Simulation summary

We ran rev-vdW-DF2 on the band of the symmetric Ge-H stretch of GeH3 bonded to Ge (2 modes per cell) at the reacting site after the step Ge2H6(g) → GeH3* + GeH3* (at the two atoms of one dimer (bare Ge and bare Ge)) on Si(001)-(2×1) surface terminated with hydrogen except at the reaction site (slab model with a cell area of 2.4 nm²) (remark: not checked against measurements; the product may have lower forms) and found that its infrared intensity (per cell, field normal to the surface) is 55 km/mol. We ran rev-vdW-DF2 on the band of the bend of OH bonded to Si (mixed with the Si-O stretch of OH bonded to Si; 3 modes per cell) at the reacting site after the step O-H* + HfBr4 → O-HfBr3* + HBr on OH-terminated α-cristobalite SiO2(101) with 4.9 single Si-OH groups per nm² (slab model with a cell area of 1.6 nm²) (remark: not checked against measurements; the product may have lower forms; less sure, as it couples to atoms that were held) and found that its infrared intensity (per cell, field normal to the surface) is 110 km/mol.